Calculated properties

low-density non-crystalline InGaZnO4 (mass density 5.53 g/cm³), In atom (bonded to 5 O; 2.80 Å from the defect) at interstitial H (charge -1; as a hydroxyl; nearest metals Zn at 2.6 Å, In at 2.8 Å, Ga at 2.9 Å, Ga at 2.9 Å and In at 3.1 Å) / r²SCAN (remark: such values missed their lab check, which had only other elements; a learned potential made the glass; it may ionize in a larger cell; metals trap two of the electrons, and in HSE06 such forms are almost never as stable as charge +1) / ¹¹⁵In quadrupolar coupling constant C_Q: 220 MHz / quadrupolar asymmetry: 0.89
a-InGaZnO (In:Ga:Zn = 10:1:1), In atom (bonded to 6 O at 2.06 to 2.29 Å), quenched structure 3, no defects / r²SCAN (remark: such values missed their lab check, which had only other elements; a learned potential made the glass) / ¹¹⁵In quadrupolar coupling constant C_Q: 227 MHz / quadrupolar asymmetry: 0.65
amorphous In-Ga oxide (In:Ga = 1:1), In atom (bonded to 6 O at 2.11 to 2.39 Å), defect-free, quenched sample 4 / HSE06 on r²SCAN geometries (remark: such values missed their lab check, which had only other elements; a learned potential made the glass) / ¹¹⁵In quadrupolar coupling constant C_Q: 60 MHz
a-InGaZnO (In:Ga:Zn = 4:2:3), In atom (bonded to 5 O at 2.03 to 2.22 Å), quenched structure 5, no defects / HSE06 on r²SCAN geometries (remark: such values missed their lab check, which had only other elements; a learned potential made the glass) / ¹¹⁵In quadrupolar coupling constant C_Q: 319 MHz